When an H atom (of a hydroxyl; nearest O at 0.972 and 2.10 Å; its O has Zn at 2.04 Å (which has 5 O), In at 2.22 Å (6 O)) at interstitial H (charge +1; as a hydroxyl; nearest metals Zn at 2.5 Å, Ga at 2.6 Å, In at 2.6 Å, Zn at 2.9 Å and In at 3.1 Å) in a-InGaZnO4 model prepared by cooling at 270 K/ps is calculated with HSE06 on r2SCAN geometries (remark: such values missed their lab check, which had only other elements; a learned potential made the glass), the C_Q(²H) is 0.281 MHz and the electric field gradient asymmetry parameter is 0.04.